DFT results

r²SCAN run on BeTe (110)–Ni₂Si interface finished: areal energy density of the interface = 1.71 J/m2
r²SCAN with HSE06 band edges run on V on HfO₂ (remark: a learned potential made the glass; doubtful) finished: barrier height Φ_Bp = 4.119 eV
r²SCAN+rVV10 run on cubic SrTiO₃ (100)/rhombohedral CdCl₂ (0001) finished: work of separation (WoS) = 0.28 J/m2, minimum distance across the interface d_min = 3.19 Å, dipole potential step across the interface = -0.44 eV
r²SCAN with HSE06 band edges run on crystalline MoTi on HfO₂, interfacial oxygen 2 nm⁻² (remark: a learned potential made the glass; doubtful) finished: barrier height Φ_Bp = 4.139 eV
r²SCAN+rVV10 with HSE06 band edges run on Pb (001)/YOF (0001) finished: barrier height Φ_Bn = 2.66 eV
r²SCAN run on In on AlGaAs2(001) finished: areal energy density of the interface = 0.27 J/m2
r²SCAN+rVV10 with HSE06 band edges run on ML BiOI supported on Ga (010) (remark: this method failed a lab check: a barrier's change between two contacts, against spectra) finished: barrier height Φ_Bp = 2.324 eV
r²SCAN+rVV10 run on cubic ScSe (100)/hexagonal WN (10-10) finished: work of separation (WoS) = 2.20 J/m2, minimum distance across the interface d_min = 2.05 Å, work function difference (ScSe minus WN) = -2.01 eV
r²SCAN+rVV10 run on Fm-3m ScN(100) on Fm-3m MgS(100) finished: work of separation (WoS) = 0.56 J/m2, minimum distance across the interface d_min = 2.18 Å, dipole potential step across the interface = -0.62 eV
r²SCAN run on InP (110)–Ti₂Ga interface finished: areal energy density of the interface = 0.23 J/m2
HSE06 with spin–orbit coupling run on Si₀.₉₃₇₅Ge₀.₀₆₂₅/Si₀.₈₁₂₅Ge₀.₁₈₇₅ heterojunction, pseudomorphic on Si₀.₉₃₇₅Ge₀.₀₆₂₅(001) finished: conduction band discontinuity ΔE_c (positive if higher in Si₀.₈₁₂₅Ge₀.₁₈₇₅) = 0.046 eV, valence band discontinuity ΔE_v (positive if higher in Si₀.₉₃₇₅Ge₀.₀₆₂₅) = -0.131 eV, calculated bandgap of Si₀.₉₃₇₅Ge₀.₀₆₂₅ = 1.094 eV, calculated bandgap of Si₀.₈₁₂₅Ge₀.₁₈₇₅ = 1.010 eV
r²SCAN+rVV10 run on tetragonal Ta₃B₂ (100)/cubic CdTe (110) (remark: this method failed a lab check: work of separation) finished: work of separation (WoS) = 1.75 J/m2